1. clean anatase-TiO2(101) slab, surface Ti atom (bonded to 5 O; 4.5 Å below the adsorbate-free surface's top heavy atom) beside reacted XeF2 (split into Xe (with no bond to the surface) and 2 × F (on Ti)), coverage 0.86 per nm²: PBEsol ΔSCF on r2SCAN+rVV10 geometries (remark: its lab check passed, but had no case like this; its calibration, in a metal, may not carry over; other products may be lower; less sure for a transition metal in a compound) Ti 2p3/2 core ionization energy (relative to the vacuum level of the surface with no adsorbate, calibrated using one experimental peak) 462.80 eV